We ran PET-OMAD-S (machine-learned potential) on molybdenum titanium sulfide (MoTiS4) (Cmmm, No. 65) and found that its ΔHf is -0.89 eV atom⁻¹.